Calculated properties

Formula, Case, Method, Remark, Shortest bond from adsorbate C to surface La [Å], Shortest bond from adsorbate H to surface La [Å], Largest change in Zn-C bond length on adsorption [Å]
"ZnEt2 adsorbed on fluorinated hexagonal La2O3(0001), with 15.0 F per nm²", "coverage 0.83 per nm², intact", r2SCAN+rVV10, "one of several forms of this termination; the surface is metastable, as it has a lower form", 3.08, 2.62, 0.034